ordered Sr1.5Ca0.5Zn (P4/mmm, no. 123); PET-OMat-S (machine-learned potential); bulk modulus K 18 GPa
Al5Ni4Ru (C2/m, no. 12), (100)-oriented surface, 17.8 Å thick film; MACE-MPA-0 (machine-learned potential); E_surf 1.98 J/m²
AgBa2CoN (P4/mmm, no. 123); DFT (r2SCAN); lattice constant a 5.794 Å; c 3.530 Å
Ag2Au9Sr3 (C2/m, no. 12); MS-B86bl; DOS near EF (about ±0.4 eV) 0.286 states/eV per atom
VIr3 (Pm-3m), W substituting for V, 1 in 8; DFT (PBEsol); DOS near EF (about ±0.4 eV) 0.671 states/eV per atom
B2CoCr2 (P4/mbm, no. 127), (101)-oriented surface, 9.1 Å thick film; r²SCAN+rVV10 (remark: doubtful: it includes the strain energy of another functional's geometry); E_surf 3.68 J/m²
Bi2I2STe (Pm, no. 6); GLLB-SC; electron effective mass m* 0.31 m_e
Cu2S4TiZn (Pmn2_1, no. 31); M05-2X; median optical excitation energy 8.668 eV
Ag2La6Zn (P-3m1, no. 164), (11-20)-oriented surface, 10.9 Å thick film; hybrid DFT (HSE06); calculated band gap 0.00 eV
BBaLiO3 (P2_1/c, no. 14), zinc-for-boron substitution, 12.5% Zn substitution; BEEF-vdW; calculated largest energy gap near the Fermi level 4.327 eV; calculated energy separation between the highest filled and lowest empty states 0.141 eV
SrHfP2O8 (C2/m), As substituting for P, 1 in 6; PET-OMat-S (machine-learned potential); ΔE_sub 4.08 eV
PbTe2 (Pa-3, no. 205), neutral vacancy on the lead sublattice, lead-rich, 24 atoms/cell; hybrid DFT (HSE06) (remark: doubtful: it includes the strain energy of another functional's geometry); E_form 2.06 eV
Ag2Pd3Pt, slab cut parallel to the (001) plane, ~8 Å thick, indexed on the ordered crystal's axes, outermost Ag replaced by Au; hybrid DFT (HSE06); calculated band gap 0.00 eV
ordered BaGa1.5Al0.5 (Fmmm, no. 69), neutral barium self-interstitial, 24-atom supercell; hybrid DFT (HSE06); DOS near EF (about ±0.4 eV) 0.404 states/eV per atom
CaGa3Ir (I4mm, no. 107), (100)-oriented surface, 4.2 Å thick film; DFT (PBEsol); work function 3.41 eV
GeIn2La3 (P-3m1, no. 164); vdW-DF3-opt1; DOS near EF (about ±0.2 eV) 0.538 states/eV per atom
AlNNbTi (P-6m2, no. 187), neutral vacancy on the aluminum sublattice (next to 6 Al and 6 Nb), 32-atom supercell; DFT (r2SCAN); DOS near EF (about ±0.4 eV) 0.469 states/eV per atom
Al2MoTi (Imm2, no. 44), (010)-oriented surface, 10.5 Å thick film; optB88-vdW (remark: doubtful: it includes the strain energy of another functional's geometry); E_surf 1.89 J/m²
AuBiCaSe3 (P2_1/m, no. 11), (010)-oriented surface, 8.1 Å thick film; SCAN+rVV10 (remark: doubtful: it includes the strain energy of another functional's geometry); E_surf 0.51 J/m²
BeNaP (P4/nmm, no. 129), (100)-oriented surface, 7.5 Å thick film; DFT (r2SCAN); calculated band gap 1.64 eV
Nb5Pd2 (I4/mmm, no. 139), (100)-oriented surface, 6.6 Å thick film; DFT (PBEsol); DOS near EF (about ±0.2 eV) 1.361 states/eV per atom
Fe3Ni2Pt4 (C2/m, no. 12), (100)-oriented surface, 15.7 Å thick film; DFT (r2SCAN) (remark: doubtful: the result may have an error that comes from the set-up or the analysis); maximum local spin moment 3.388 μ_B
Al3As2P (Imm2, no. 44); PBE0@PBE; calculated band gap 2.73 eV
LaYAgCu, (110) film, about 8 Å thick, with Au for the outermost Ag; HSE12s; calculated band gap 0.00 eV